crystal  system  theory  remark  E − E_ref (ref.: bulk monoclinic P21/c with isolated H₂O at 0 K) [meV per cation]
free-standing (101) slab of nonpolar orthorhombic (Pbcn) ZrO₂ with 8 cation layers  3 adsorbed H₂O per face per 41 Å² surface unit cell, indices based on a 5.0 × 5.6 × 5.2 Å unit cell  r2SCAN on r2SCAN+rVV10 geometries  not checked against measurements; the Pbcn crystal isn't quite a minimum  73.9